{"compound": "Cs3YF6", "space_group": "Fm-3m, no. 225", "method": "DFT (PBEsol)", "mean electron effective mass [electron masses]": 0.47}
{"compound": "Cs3TaO4", "space_group": "Imm2", "method": "DFT (PBEsol)", "mean electron effective mass [electron masses]": 0.49}
{"compound": "Cu2ZnSiS2Se2", "space_group": "Fmm2", "system": "at 12 GPa", "method": "hybrid DFT (HSE06)", "mean electron effective mass [electron masses]": 0.23}
{"compound": "CdGeTeO6", "space_group": "P312, no. 149", "method": "DFT-LDA", "mean electron effective mass [electron masses]": 0.27}
{"compound": "SrCa3SiGe", "space_group": "Cm, no. 8", "method": "DFT (PBEsol)", "mean electron effective mass [electron masses]": 0.19}
{"compound": "ZnAl2O4 spinel", "system": "shear strain of +3% between the [001] and [110] directions", "method": "GLLB-SC", "mean electron effective mass [electron masses]": 0.40}
{"compound": "Na2ZnSnSe4", "space_group": "I-42m", "system": "at 2 GPa", "method": "revTPSS", "mean electron effective mass [electron masses]": 0.42}
{"compound": "PtF4", "space_group": "I4_1md, no. 109", "system": "uniaxially strained by +0.75% along [110]", "method": "DFT (r2SCAN)", "remark": "doubtful: the cell may not be fully relaxed", "mean electron effective mass [electron masses]": 4.86}
{"compound": "Ga4Al3Sb4As3", "space_group": "Imm2, no. 44", "method": "r2SCAN+SOC", "remark": "doubtful", "mean electron effective mass [electron masses]": 0.08}
{"compound": "15R-SiC", "system": "shear strain of +1.5% between the [11-20] and [1-100] directions", "method": "DFT (r2SCAN)", "mean electron effective mass [electron masses]": 0.35, "observed": "unstrained SiC (15R, R3m): electron mass = 1 m_e"}
{"compound": "TiAsO4F", "space_group": "C2/m, no. 12", "system": "lattice parameters set to HfAsO4F values", "method": "DFT (r2SCAN)", "remark": "doubtful", "mean electron effective mass [electron masses]": 4.38}
{"compound": "anatase TiO2", "method": "mBEEF", "mean electron effective mass [electron masses]": 0.66, "observed": "electron mass = 1 m_e (anatase, single crystal)"}